Relaxed structures from a DFT study of an ordered monolayer of the thiol C10H5F17S (R-SH → RS* + H*, R = 1H,1H,2H,2H-perfluorodecyl, H* on a surface anion) on bare rutile SnO2(110)

They can include metastable forms, forms that only their symmetry keeps from distorting, and reference structures, such as a clean host or a free molecule. Many lattices were held, and may come from another functional. Learned potentials proposed many of the starting structures, and made any amorphous part.

A slab (20 C, 34 F, 10 H, 80 O, 2 S and 40 Sn atoms), relaxed in rev-vdW-DF2 with the first 60 atoms held:
186
Lattice="-14.3298 -1.8329 0 1.2239 -7.3316 0 0 0 48" pbc="T T F"
O -3.322 -6.416 1
O -12.409 -4.583 1
O -0.701 -4.583 1
O -9.788 -2.75 1
O -7.167 -0.917 1
Sn -4.632 -7.332 2.164
Sn -2.011 -5.499 2.164
Sn -11.099 -3.666 2.164
Sn 0.61 -3.666 2.164
Sn -8.477 -1.833 2.164
O -8.462 -7.437 2.286
O -12.511 -7.227 2.285
O -0.803 -7.227 2.285
O -5.841 -5.604 2.286
O -9.89 -5.394 2.285
O -3.22 -3.771 2.286
O -7.269 -3.561 2.285
O -12.307 -1.938 2.286
O -0.599 -1.938 2.286
O -4.648 -1.729 2.285
Sn -10.487 -7.332 2.57
Sn -7.866 -5.499 2.57
Sn -5.245 -3.666 2.57
Sn -2.623 -1.833 2.57
Sn -0.002 0 2.57
O -3.322 -6.416 3.616
O -12.409 -4.583 3.616
O -0.701 -4.583 3.616
O -9.788 -2.75 3.616
O -7.167 -0.917 3.616
O -10.487 -7.331 4.556
O -7.866 -5.498 4.556
O -5.245 -3.666 4.556
O -2.624 -1.833 4.556
O -0.003 0 4.556
Sn -3.322 -6.415 5.634
Sn -12.41 -4.582 5.634
Sn -0.701 -4.582 5.634
Sn -9.788 -2.749 5.634
Sn -7.167 -0.916 5.634
O -8.007 -8.088 5.744
O -12.967 -6.576 5.745
O -1.258 -6.576 5.745
O -5.386 -6.255 5.744
O -10.346 -4.743 5.745
O -2.765 -4.422 5.744
O -7.725 -2.91 5.745
O -11.852 -2.589 5.744
O -0.144 -2.589 5.744
O -5.103 -1.077 5.745
Sn -11.798 -8.248 5.898
Sn -9.176 -6.415 5.898
Sn -6.555 -4.582 5.898
Sn -3.934 -2.749 5.898
Sn -1.313 -0.916 5.898
O -10.487 -7.332 7.166
O -7.866 -5.499 7.166
O -5.245 -3.666 7.166
O -2.623 -1.833 7.166
O -0.002 0 7.166
O -12.38 -4.553 7.749
O -0.736 -4.59 7.747
O -5.957 -8.236 7.759
O -3.324 -6.4 7.77
O -9.8 -2.75 7.777
Sn 0.607 -3.662 8.974
Sn -4.62 -7.321 9.068
O -0.841 -7.166 9.144
Sn -2.031 -5.503 9.111
Sn -11.08 -3.647 9.12
Sn -8.499 -1.842 9.074
O -8.445 -7.486 9.217
O -12.547 -7.173 9.164
O -5.807 -5.647 9.205
O -9.934 -5.346 9.188
O -3.192 -3.814 9.219
O -7.302 -3.508 9.17
O -12.271 -1.98 9.223
O -0.561 -1.985 9.15
O -4.685 -1.682 9.188
Sn -10.498 -7.326 9.286
Sn 1.213 -7.328 9.262
Sn -7.871 -5.493 9.251
Sn -5.248 -3.663 9.284
Sn -2.62 -1.82 9.264
O -12.437 -4.612 10.368
O -0.655 -4.565 10.379
O -7.176 -0.923 10.358
O -3.319 -6.429 10.49
O -9.761 -2.765 10.526
O 1.176 -7.322 11.302
O -7.914 -5.437 11.287
O -2.586 -1.772 11.297
O -10.534 -7.306 11.375
O -5.275 -3.651 11.367
Sn -5.956 -8.221 12.342
Sn -12.438 -4.567 12.361
Sn -0.705 -4.545 12.389
O -2.725 -4.39 12.512
O -5.179 -1.089 12.54
O -7.967 -8.073 12.606
Sn -3.31 -6.418 12.621
O -5.421 -6.28 12.566
O -11.884 -2.631 12.551
Sn -11.864 -8.275 12.701
O -12.993 -6.509 12.741
O -1.231 -6.471 12.664
Sn -9.166 -6.383 12.698
O -10.445 -4.762 12.664
Sn -6.599 -4.591 12.708
Sn -9.783 -2.76 12.687
Sn -3.893 -2.696 12.663
O -0.12 -2.614 12.7
O -7.687 -2.82 12.764
Sn -1.323 -0.887 12.799
O -13.098 -9.149 14
O -10.474 -7.382 14.035
O -7.905 -5.462 13.964
O -5.203 -3.684 14.031
O -2.697 -1.767 13.966
H -10.027 -8.11 14.578
H -4.712 -4.32 14.625
S -3.712 -6.353 15.043
S -10.263 -2.63 15.136
H -1.32 -6.848 15.2
F -1.195 -4.129 15.197
H -7.603 -7.206 15.52
H -7.88 -2.211 15.478
C -2.141 -6.718 15.916
F -13.784 -3.853 16.023
C -8.799 -2.01 16.05
F 0.425 -5.093 16.349
C -7.732 -7.857 16.404
H -2.289 -7.691 16.403
C -0.85 -4.595 16.473
F -6.286 -5.242 16.6
H -8.74 -7.665 16.804
C -1.818 -5.651 16.962
H -8.754 -2.627 16.96
F -11.408 -8.75 17.135
F -5.456 -7.77 17.086
F -1.998 -2.673 17.24
H -2.734 -5.154 17.316
C 0.377 -2.385 17.328
C -0.835 -3.367 17.437
C -6.736 -7.417 17.459
F -0.8 -0.347 17.616
C -6.764 -5.876 17.717
F -12.839 -4.882 17.746
H -1.348 -6.113 17.842
F -8.068 -5.492 17.893
F -4.55 -3.689 18.027
F -10.795 -6.431 18.221
C -14.139 -2.919 18.195
C -12.878 -1.995 18.346
F -6.669 -3.161 18.446
F -6.978 -8.039 18.672
F -0.84 -3.869 18.717
F -11.791 -2.737 18.708
C -5.589 -3.855 18.905
F -4.769 -6.075 19.027
C -5.945 -5.381 18.959
F -4.787 -1.212 19.098
F -13.065 -7.613 19.261
C -11.846 -8.204 19.437
C -10.745 -7.094 19.411
F -9.523 -7.694 19.529
F -0.209 -1.451 19.451
F -3.025 -2.272 19.93
F -6.669 -5.624 20.09
C -4.326 -1.931 20.163
F -2.005 -6.569 20.287
F -9.94 -5.055 20.309
C -5.169 -3.253 20.294
C -10.849 -6.026 20.553
F -12.079 -5.467 20.591
F -11.814 -8.786 20.672
F -4.418 -4.171 20.972
F -6.301 -2.994 21.008
C -4.379 -1.017 21.43
F -4.367 -7.73 21.48
C -2.052 -7.237 21.468
F -2.06 -0.435 21.715
F -10.58 -6.578 21.754
F -2.349 -6.357 22.447
F -4.223 -1.789 22.546

A slab (20 C, 34 F, 10 H, 80 O, 2 S and 40 Sn atoms), relaxed in rev-vdW-DF2 with the first 60 atoms held:
186
Lattice="4.0184 10.9975 0 -9.0874 1.8329 0 0 0 48" pbc="T T F"
O -4.546 0.916 1
O -1.925 2.749 1
O 0.697 4.582 1
O -5.77 8.248 1
O -3.148 10.081 1
Sn -3.235 1.833 2.164
Sn -0.614 3.666 2.164
Sn 2.007 5.498 2.164
Sn -4.459 9.164 2.164
Sn -1.838 10.997 2.164
O -7.065 1.728 2.286
O 0.594 1.937 2.285
O -4.444 3.561 2.286
O -1.823 5.394 2.286
O -5.872 5.603 2.285
O 0.799 7.226 2.286
O -3.251 7.436 2.285
O -0.63 9.269 2.285
O -5.668 10.892 2.286
O 1.992 11.102 2.285
Sn -0.002 0 2.57
Sn -6.468 3.666 2.57
Sn -3.847 5.499 2.57
Sn -1.226 7.331 2.57
Sn 1.395 9.164 2.57
O -4.546 0.916 3.616
O -1.924 2.749 3.616
O 0.697 4.582 3.616
O -5.77 8.248 3.616
O -3.148 10.08 3.616
O -0.003 0 4.556
O -6.469 3.666 4.556
O -3.848 5.499 4.556
O -1.226 7.332 4.556
O 1.395 9.165 4.556
Sn -4.546 0.916 5.634
Sn -1.925 2.749 5.634
Sn 0.696 4.582 5.634
Sn -5.77 8.248 5.634
Sn -3.149 10.081 5.634
O -2.482 0.756 5.745
O 0.139 2.589 5.745
O -3.989 2.91 5.744
O -1.367 4.743 5.744
O -6.327 6.254 5.745
O 1.254 6.576 5.744
O -3.706 8.087 5.745
O -1.085 9.92 5.745
O -5.213 10.242 5.744
O -2.591 12.075 5.744
Sn -7.779 2.749 5.898
Sn -5.158 4.582 5.898
Sn -2.537 6.415 5.898
Sn 0.084 8.248 5.898
Sn 2.706 10.081 5.898
O -0.002 0 7.166
O -6.468 3.666 7.166
O -3.847 5.499 7.166
O -1.226 7.331 7.166
O 1.395 9.164 7.166
O -4.521 0.959 7.745
O -3.19 10.068 7.744
O -1.948 2.767 7.773
O 0.677 4.613 7.764
O -5.782 8.271 7.771
Sn -1.841 11.007 8.961
Sn -3.218 1.858 9.117
O 0.55 1.996 9.114
Sn -0.637 3.663 9.075
Sn -7.071 7.349 9.077
Sn -4.491 9.159 9.106
O -0.662 9.333 9.129
O -7.034 1.678 9.171
O -4.414 3.524 9.238
O -1.801 5.355 9.236
O -5.906 5.66 9.17
O 0.829 7.189 9.228
Sn -1.237 7.35 9.244
O -3.3 7.489 9.164
O -5.641 10.855 9.232
O 1.949 11.155 9.188
Sn -0.007 0.021 9.269
Sn -6.486 3.674 9.264
Sn -3.859 5.511 9.292
Sn 1.387 9.175 9.285
O 0.719 4.548 10.368
O -3.096 10.075 10.356
O -0.556 11.877 10.363
O -1.896 2.729 10.511
O -5.764 8.233 10.507
O -0.008 0.103 11.311
O -6.559 3.694 11.302
O -1.296 7.451 11.277
O -3.908 5.574 11.377
O 1.347 9.211 11.367
Sn -3.132 10.086 12.346
Sn -4.586 0.951 12.357
Sn 0.688 4.598 12.353
O -4.034 2.894 12.482
O -1.338 4.776 12.51
O 1.208 6.55 12.546
O -5.154 10.294 12.474
O -2.594 0.761 12.678
Sn -1.944 2.768 12.67
Sn -5.244 4.572 12.693
O -6.392 6.297 12.698
Sn -2.515 6.46 12.687
O -3.7 8.172 12.727
Sn 0.029 8.241 12.715
Sn -5.788 8.301 12.659
O -1.105 9.991 12.728
Sn 2.729 10.146 12.676
O -2.587 12.027 12.678
O 0.138 2.694 12.777
Sn -7.799 2.773 12.815
O -0.055 0.019 13.992
O -6.408 3.601 13.992
O -3.865 5.515 14.013
O -1.229 7.313 13.973
O 1.416 9.144 14.009
H -3.42 4.802 14.583
H 1.88 8.439 14.577
H -4.235 10.198 14.856
S -2.415 3.004 15.114
H -0.392 4.359 15.083
S -6.059 8.593 15.136
H -3.129 7.973 15.612
H 0.29 1.922 15.696
C -4.619 9.581 15.683
F -1.685 10.087 15.67
C -0.91 3.745 15.838
F -7.054 5.682 15.933
C -3.528 8.718 16.318
C 0.014 2.686 16.439
H -5.015 10.298 16.414
H -1.262 4.442 16.613
F 0.82 9.368 16.844
C -2.371 9.586 16.774
C -7.811 5.166 16.968
F -6.765 3.032 17.079
F -4.671 4.594 17.051
F -1.066 7.622 17.126
H -3.932 8.18 17.192
H -0.494 2.171 17.271
F -2.826 10.68 17.482
C -1.347 8.839 17.682
C -6.911 4.193 17.782
F 0.96 4.397 17.795
C 0.008 9.595 17.921
F -0.224 10.936 18.013
C -5.484 4.732 18.143
F 2.94 8.606 18.419
F -2.676 3.376 18.528
F -5.557 6.058 18.462
F 2.429 10.76 18.654
F -1.956 8.624 18.894
F -7.571 3.908 18.953
F -5.079 2.637 19.223
F -2.98 5.48 19.17
C 0.762 9.139 19.221
C 2.285 9.518 19.205
F 0.66 7.783 19.343
C -4.833 3.973 19.353
C -3.281 4.179 19.458
F -4.129 12.103 19.523
F -0.562 4.582 20.125
F -0.9 2.389 20.3
F 0.172 9.731 20.299
F -4.183 10.012 20.279
F -5.407 4.423 20.508
C -4.558 11.297 20.538
C 2.965 9.522 20.618
C -1.155 3.602 20.869
C -2.701 3.832 20.875
F -3.305 2.695 21.331
F 2.525 8.439 21.323
F 2.594 10.658 21.277
F -2.99 4.859 21.724
F -2.509 11.439 21.724
C -3.818 11.755 21.836
F -7.942 2.092 22.006
F 0.807 3.218 22.141
C -0.479 3.61 22.278
F -0.498 4.845 22.819
F -4.33 11.126 22.919
F -1.112 2.75 23.109
